First-principles data

[Hg(NH$_{3}$)$_{4}$]²⁺(aq), tetrahedral coordination, spin singlet; B3LYP-D4/C-PCM with 12 explicit outer waters; ⟨r(Hg–NH₃)⟩ 2.296 angstrom; hydrogen-bond number N$_{HB}$ (donor: solute, acceptor: outer waters) 7; number of solute–outer water hydrogen bonds with the solute as acceptor 0.00